First-principles data

- Au (Fm-3m), under uniaxial tension along [111], all other stress components relaxed: r²SCAN (remark: past the first instability in r2SCAN) minimum Au–Au distance at maximum stress among atoms that are neighbors in the unstrained crystal 2.79 angstrom, longest Au–Au bond length at peak stress (bonds as defined in the unstrained crystal) 3.21 angstrom